First-principles data

We ran r²SCAN on an O atom (bonded to 3 Ga; 3.95 Å from the defect) at an O vacancy holding one H (charge +1; as H on metal; the missing O was bonded to 1 In and 2 Zn; nearest metals Zn at 2.0 Å, In at 2.1 Å, Zn at 2.3 Å, Ga at 2.8 Å and Ga at 3.0 Å) in amorphous InGaZnO4 (remark: such values missed their lab check; a learned potential made the glass) and found that its ¹⁷O QCC (C_Q) is 5.26 MHz and its EFG tensor asymmetry is 0.28.

We ran ωB97X-D3(BJ) on gaseous HNC (name: hydrogen isocyanide) and found that its harmonic vibrational wavenumber (mode 1 of 4, in increasing order) is 487 cm-1, its harmonic vibrational wavenumber (mode 2 of 4, in increasing order) is 487 cm-1, its harmonic vibrational wavenumber (mode 3 of 4, in increasing order) is 2140 cm-1 and its harmonic vibrational wavenumber (mode 4 of 4, in increasing order) is 3833 cm-1.

When the band of the Si-H stretch of SiH bonded to three C (12 modes per cell) on 4H-SiC(0001) with 1 ML of H atop the surface Si atoms (1.0 nm² per periodic cell) is calculated with PBEsol, the avg. bond length (stretching bonds) is 1.505 Å.

When the reaction O-H* + AlMe2(OiPr) → O-AlMe2* + iPrOH (AlMe2(OiPr) = isopropoxodimethylaluminium) at a full inhibitor layer of acetylacetone (enol) (bound by Hacac + OH* → C5H7O2* + H2O; 3.6 per nm²) on amorphous Al2O3 with 7.2 OH per nm² (1.11 nm² cell, gas at 10 Pa) is calculated with transition-state theory on ωB97M-V//r2SCAN+rVV10 (remark: not checked against measurements; one patch of a glass that a learned potential made; the slab has a lower form; with estimated vibrations), the log k (base 10, k in s⁻¹) for the surface reaction from the adsorbed state at 250 °C is -7.2.

When the reaction Mo((CH3)3CN)2(N(CH3)2)2(NH)* → Mo((CH3)3CN)2(HN(CH3)2)(N(CH3)2)N* on Mo/N-terminated β-Mo2N(001) is calculated with r2SCAN+rVV10//rev-vdW-DF2 (remark: this method puts whole depositions too far uphill), the reaction energy with each species adsorbed separately is 0.08 eV.

We ran LAK on r2SCAN geometries on an O atom (bonded to 4 In; 3.60 Å from the defect) at an O vacancy (charge 0; the missing O was bonded to 3 In and 1 Zn; nearest metals In at 1.9 Å, In at 2.0 Å, In at 2.4 Å, Zn at 2.7 Å and Ga at 3.6 Å) in a-InGaZnO (In:Ga:Zn = 4:1:1) (remark: such values missed their lab check; a learned potential made the glass; it may ionize in a larger cell) and found that its ¹⁷O QCC (C_Q) is 0.78 MHz.

We ran rev-vdW-DF2 on Ir(CH₂CHCH₂)(CO)(ads) → Ir(CH₂CHCH₂)(ads) + CO(ads) on IrSi(011) with Si termination, axes b < a < c (remark: this method puts whole depositions too far uphill) and found that its reaction energy with each species adsorbed separately is 0.21 eV.

We ran PBEsol ΔSCF on r2SCAN+rVV10 geometries on an O atom (in ClMoO2; bonded to Mo) of the adsorbed product of the step MoO2Cl2 → MoO2Cl* + Cl* on bare r-SnO₂(110) (rutile phase) (surface coverage 0.78 nm⁻²) (remark: not checked against measurements; the product may have lower forms; less sure, as electrons probably drifted into a level that the hole pulls down) and found that its O 1s BE shift (reference: O attached to Mo in MoO₂Cl₂ vapor) is -1.04 eV.

We ran r2SCAN+rVV10 on a surface W atom (bonded to 10 W, and to Si and Cl of the adsorbate; 0.1 Å above the adsorbate-free surface's top heavy atom; one of 2 alike) beside reacted SiCl4 (split into ClSi (on W) and 3 × Cl (on W)) on W(110) (clean surface) (surface coverage 0.88 nm⁻²) (remark: other products may be lower) and found that its min. W-W bond distance is 2.68 Å, its maximum bond distance r_max(W–W) is 3.33 Å, its surface–adsorbate W–Si bond length is 2.42 Å and its surface–adsorbate W–Cl bond length is 2.62 Å.

We ran harmonic transition-state theory on optB88-vdW//rev-vdW-DF2 on the conversion of surface-bound Al(CH₃)₂ and MoOCl₄ into surface-bound Al(CH₃)₂Cl and MoOCl₃ on Mo(110) (remark: the same calculation in rev-vdW-DF2 missed its lab check on barriers; the path may rise further; only an estimate, as no saddle converged; further bonds break past the saddle) and found that its base-10 logarithm of the per-site forward rate constant in s⁻¹ at 200 °C and unit coverages is 9.0, its base-10 logarithm of the per-site forward rate constant in s⁻¹ at 300 °C and unit coverages is 9.5, its base-10 logarithm of the per-site forward rate constant in s⁻¹ at 400 °C and unit coverages is 9.9 and its base-10 logarithm of the per-site reverse rate constant in s⁻¹ at 300 °C and unit coverages is 4.8.

When Ti-alloyed polar Pca2₁ ZrO₂ with Ti on 18.8% of cation sites (cell relaxed to zero stress, single Zr₂₆Ti₆O₆₄ SQS, all units switched together via the tetragonal structure) is calculated with r²SCAN (remark: the same calculation in r2SCAN+rVV10 missed its lab check; real films switch at far lower fields), the intrinsic coercive field from max. dE/dP along the path, forward switching is 8.1 MV/cm and the backward-switching intrinsic Ec, from the steepest gradient of the energy–polarization path is 6.1 MV/cm.

We ran LAK on r2SCAN geometries on an O atom (bonded to 2 In and 2 Zn at 1.91 to 2.28 Å) in amorphous In-Ga-Zn oxide (In:Ga:Zn = 2:1:1) (defect-free, quenched sample 1) (remark: such values missed their lab check; a learned potential made the glass; the sign means little, as η is near 1) and found that its ¹⁷O QCC (C_Q) is 2.15 MHz.